First-principles data

Calculations on the reaction SnH4(g) + H* → SnH3* + H2(g) (exchange with a surface group; the molecule's Sn atom gives one of its own H atoms to the leaving group, and takes the surface's) at a surface Si atom on Si(110)-H surface (1.25 nm² cell) with transition-state theory on RPBE//r2SCAN+rVV10 (remark: not checked against measurements) yield a log10 of the rate of crossing the barrier in s⁻¹ (from the gas at 1 Torr, per free site, 400 °C) of -10.8, a log10 of the rate of crossing the barrier in s⁻¹ (from the gas at 1 Torr, per free site, 600 °C) of -7.2, a log10 of the rate of crossing the barrier in s⁻¹ (from the gas at 1 Torr, per free site, 800 °C) of -4.9 and a log10 of the rate of crossing the barrier in s⁻¹ (from the gas at 1 Torr, per free site, 1000 °C) of -3.3.
Calculations on the etch step (*O)SiF3 + HF(g) → *OH + SiF4(g) (HF breaking the last Si-O back bond; once the site has reacted with 1 HF) on silanol-terminated alpha-quartz SiO2 (0001) surface, 9.7 OH nm⁻², all geminal (1.44 nm² cell) with transition-state theory on rev-vdW-DF2//r2SCAN+rVV10 (remark: r2SCAN+rVV10 missed its lab check on barriers; a higher saddle may lie on the way) yield a log10 of the rate of crossing the barrier in s⁻¹ (from the gas at 1 Torr, per free site, 25 °C) of -15.1, a log10 of the rate of crossing the barrier in s⁻¹ (from the gas at 1 Torr, per free site, 250 °C) of -8.0, a log10 of the rate of crossing the barrier in s⁻¹ (from the gas at 1 Torr, per free site, 600 °C) of -4.1, a log10 of the rate constant of crossing the barrier in s⁻¹ (from the adsorbed state, 25 °C) of -12.3, a log10 of the rate constant of crossing the barrier in s⁻¹ (from the adsorbed state, 250 °C) of -2.1 and a log10 of the rate constant of crossing the barrier in s⁻¹ (from the adsorbed state, 600 °C) of 3.4.